DFT results

When V_O with 2 N substituting for 2 adjacent O, near the amorphous HfO2/amorphous In2O3 interface (0.0 Å deep in a-HfO2, measured from interface 1) is calculated with HISS (remark: one site in one model; a metastable level in HSE06; the defect moves or rebonds away from this site; includes a wider rearrangement of the stack; the same calculation in HSE06 missed its lab check), the defect level (+1/0) above EV of a-In2O3 is 2.71 eV.